Simulation summary

- Ga₄Al₃P₄As₃ in Imm2, No. 44: HSE06 computed Eg 1.83 eV
- ScPtCu₂ in P4/mmm, No. 123: HSE06 computed Eg 0.00 eV
- PbCd2SnS4 in Pmmm: optPBE-vdW computed Eg 0.00 eV
- Y₆GeTe₃Se₂ in C2/m, No. 12: HISS computed Eg 0.00 eV
- PtNi5Si6 in Pmm2: mBEEF computed Eg 0.00 eV
- ordered InP₀.₂₅As₀.₂₅Sb₀.₅ in Ama2, No. 40: PBEsol computed Eg 0.00 eV
- BaAgNiAl₅ in C2/m, No. 12, +1.5% uniaxial strain along [010], other dimensions held: LDA computed Eg 0.00 eV
- C₁₆H₁₀O₄S₁₀ in P1̄, No. 2, at 2 GPa: MGGAC computed Eg 0.85 eV
- MgTaCoAu in P4mm, No. 99: r²SCAN+rVV10 computed Eg 0.00 eV
- VRe₇ in P4/mmm, No. 123, on the lattice of VW7: HSE06 computed Eg 0.00 eV
- MgCdPbHgSe₄ in I4̄, No. 82, at 6 GPa: HSE06 computed Eg 1.69 eV
- C6H10F6N2Si in P2/c, at 4 GPa: HSE06+D3 computed Eg 5.22 eV